{"compound": "TaCuGe2", "space_group": "P4/nmm", "method": "HSE06", "heat of formation [eV atom⁻¹]": -0.21}
{"compound": "Al2GaScN4", "space_group": "Pmm2, #25", "system": "+1.5% biaxial strain in the (001) plane", "method": "vdW-DF2", "cell volume per atom [Å³/atom]": 12.5}